DFT results

When the initial uptake of SiH3Cl with no inhibitor on bare Si(100), with buckled dimers (p(2×2)) versus dried amorphous SiO2, with strained, exposed Si and 1.4 free OH per nm² (precursor at 10 Pa) is calculated with transition-state theory on rev-vdW-DF2//r²SCAN+rVV10 (no better than guessing on published processes) (remark: this method missed its lab check on sticking probabilities; first steps on ideal surfaces, not a film's selectivity; one patch of a glass that a learned potential made; the limits are for a further step that takes 1 s or no time; the slab has a lower form; this approach missed its lab check on selectivity), the log10[r_uptake(bare Si)/r_uptake(dried SiO2)] at 400 °C (lower bound) is 1.5, the log10[r_uptake(bare Si)/r_uptake(dried SiO2)] at 500 °C (lower bound) is 1.2, the log10[r_uptake(bare Si)/r_uptake(dried SiO2)] at 600 °C (lower bound) is 0.1, the upper bound on log10 of the uptake rate ratio of bare Si to dried SiO2 at 400 °C is 3.7, the upper bound on log10 of the uptake rate ratio of bare Si to dried SiO2 at 500 °C is 3.0 and the upper bound on log10 of the uptake rate ratio of bare Si to dried SiO2 at 600 °C is 2.9.